| crystal | symmetry | system | method | result |
|---|---|---|---|---|
| TiPt3Se4Te4 | P3m1 | - | rVV10 | computed band gap 0.00 eV |
| GeBi<sub>2</sub>Se<sub>2</sub>Te<sub>2</sub> | - | atomically thin sheet | PBEsol | valence band maximum below the vacuum level 5.00 eV |